## trigonal In$_{3}$Ir$_{2}$(0001) surface in P$\bar{3}$m1, 22.0-Å-thick slab
r²SCAN results
⟨d$_{NN}$⟩: 2.728 Å
extent of the slab's atomic coordinates along the surface normal: 20.42 Å
shortest interatomic distance d$_{min}$: 2.715 Å

## ZrHf$_{2}$S$_{4}$Se$_{2}$, Sc$_{Zr}$ center in a sheet, 1 in every 4 substituted
HSE06 results
vacuum work function: 6.6 eV